- Ra<sub>3</sub>GeO in P6<sub>3</sub>/mmc: r2SCAN+rVV10 formation energy from the elements -1.29 eV/atom